| formula | symmetry | case | method | result |
|---|---|---|---|---|
| BiPO$_{4}$ | Cmcm | (001) surface plane, t$_{film}$ = 10.8 Å | DFT-PBEsol | electron affinity 3.42 eV |
| PtTe2 | - | In substituting for Pt in a sheet, 25% In | DFT-PBEsol | workfunction 4.77 eV |